compound, symmetry, method, remark, formation enthalpy [eV atom⁻¹]
SrHg₂InSb, C2/m, HSE06 hybrid DFT, doubtful: it includes the strain energy of another functional's geometry, -0.42
Sr₄Mg₂Bi₃P, Cm, DFT-LDA, doubtful: it includes the strain energy of another functional's geometry, -0.93